First-principles data

crystal & space group & case & method & remark & surface energy [J/m²] \\
\hline
cesium hexafluoroiodate(V) & R$\bar{3}$, no. 148 & (11$\bar{2}$0) slab, thickness t = 4.1 Å & r²SCAN+SOC & doubtful: it includes the strain energy of another functional's geometry & 0.1 \\
FeCo$_2$Ni & R3m, no. 160 & (11$\bar{2}$0) slab, thickness t = 6.2 Å & DFT (PBEsol) & - & 2.8 \\